DFT results

[LDA+U, by the generalised Bloch theorem] Cu₂Zn₃NiV₄O₁₆ [C2/m]: gain of a spin spiral over the lowest collinear order, by the generalised Bloch theorem = 1.7 meV per magnetic atom, period of the spin spiral, by the generalised Bloch theorem = 15 Å